PET-MAD-S 1.6 (machine-learned potential) run on triclinic ordered In₀.₂Ga₀.₆Al₀.₂Sb (P1), neutral V_{Sb} center (next to 2 Ga and 2 In), supercell size: 30 atoms, reference: pure elements finished: E_form = 2.47 eV
HSE06 run on trigonal SrSn₂Te₃ (P3̄m1), neutral Te_{Sn} center, supercell size: 24 atoms, reference: pure elements (remark: doubtful: it includes the strain energy of another functional's geometry) finished: E_form = 2.08 eV
SOGGA run on cubic Ba₃Co₄Ge₄ (I4̄3m), neutral V_{Ba} center, supercell size: 33 atoms, reference: pure elements (remark: doubtful: it includes the strain energy of another functional's geometry) finished: E_form = 2.80 eV
BEEF-vdW run on tetragonal YIr₄Ge₆ (I4̄2m), neutral Hᵢ center, supercell size: 33 atoms, reference: pure elements (remark: doubtful: it includes the strain energy of another functional's geometry) finished: E_form = 1.14 eV
PBEsol+D3(BJ) run on monoclinic Ga₃PAs₂ (Pm), neutral V_{As} center (site 4 of 4), supercell size: 24 atoms, reference: pure elements finished: E_form = 3.02 eV
SG4 run on rhombohedral TiW₂Mo₄Al (R3̄m), neutral W_{Ti} center, supercell size: 32 atoms, reference: pure elements (remark: doubtful: it includes the strain energy of another functional's geometry) finished: E_form = 0.20 eV
PBEsol run on monoclinic Tl₂HgSe₂ (P2₁/c), neutral Se_{Hg} center, supercell size: 30 atoms, reference: pure elements finished: E_form = 1.03 eV
MACE-MPA-0 (machine-learned potential) run on Cd2Hg2STe3 (Pmm2), neutral Hg-on-Cd antisite (next to 2 S and 2 Te), 32-atom cell, from the pure elements finished: E_form = 0.76 eV
r2SCAN+D4 run on triclinic ordered GaTe₀.₃₇₅Se₀.₁₂₅S₀.₅ (P1), neutral Gaᵢ center, supercell size: 32 atoms, reference: pure elements finished: E_form = 1.72 eV
SevenNet-l3i5 (machine-learned potential) run on orthorhombic MnPt₂Cu₅ (Pbam), neutral V_{Pt} center, supercell size: 32 atoms, reference: pure elements finished: E_form = 2.06 eV
PET-OMat-S (machine-learned potential) run on orthorhombic Pd₁₄CuBi (Amm2), neutral V_{Pd} center (site 5 of 7), supercell size: 32 atoms, reference: pure elements finished: E_form = 1.26 eV
PET-OMAD-S (machine-learned potential) run on orthorhombic Rh₃Zn₂Al (Cmmm), neutral V_{Zn} center (site 3 of 3), supercell size: 36 atoms, reference: pure elements finished: E_form = 2.78 eV
LDA run on trigonal TiMo₃Se₂Te₆ (P3m1), neutral V_{Te} center (site 3 of 6), supercell size: 36 atoms, reference: pure elements (remark: doubtful: it includes the strain energy of another functional's geometry) finished: E_form = 2.90 eV
PBEsol run on CsCuZrSe3 (Cmcm), neutral Zr-on-Cu antisite, 36-atom cell, from the pure elements finished: E_form = -0.36 eV
AM05 run on orthorhombic Rb₂CoNi₂S₄ (Fmmm), neutral Hᵢ center, supercell size: 36 atoms, reference: pure elements (remark: doubtful: it includes the strain energy of another functional's geometry) finished: E_form = -0.05 eV
r2SCAN+rVV10+SOC run on La2Au4AgGe3 (P-4m2), neutral Ge vacancy (5-fold site), 30-atom cell, from the pure elements (remark: doubtful: it includes the strain energy of another functional's geometry) finished: E_form = 0.96 eV
MACE-MPA-0 (machine-learned potential) run on rhombohedral NbW₂Mo₃Co₇ (R3m), neutral V_{Co} center (next to 5 Co, 4 Mo and 3 W), supercell size: 52 atoms, reference: pure elements finished: E_form = 2.12 eV
HSE06 run on trigonal AgCuAl₄ (P3m1), neutral Al_{Cu} center, supercell size: 24 atoms, reference: pure elements (remark: doubtful: it includes the strain energy of another functional's geometry) finished: E_form = -0.23 eV
HSE06 run on HfVS₂Se₂, neutral v_{Hf} center in a sheet, supercell size: 36 atoms, reference: pure elements (remark: doubtful: it includes the strain energy of another functional's geometry) finished: E_form = 7.46 eV
SevenNet-0 (machine-learned potential) run on rhombohedral BaSrZnAl (R3m), neutral Ba_{Sr} center, supercell size: 28 atoms, reference: pure elements finished: E_form = -0.11 eV
r2SCAN+D3(BJ)-ATM run on trigonal ordered Ba₀.₅Sr₀.₅Al₂O₄ (P3̄1m), neutral V_{O} center (4-fold site), supercell size: 42 atoms, reference: pure elements finished: E_form = 6.75 eV
PET-OMat-S (machine-learned potential) run on cubic CaYRhPd (F4̄3m), neutral Pd_{Ca} center, supercell size: 32 atoms, reference: pure elements finished: E_form = 0.79 eV
PBEsol run on Pt5GaAs (P4/mmm), neutral H interstitial, 28-atom cell, from the pure elements finished: E_form = 1.78 eV
r2SCAN+D3(BJ) run on Li2PdBr6 (P-31m), neutral Br vacancy, 27-atom cell, from the pure elements finished: E_form = 1.28 eV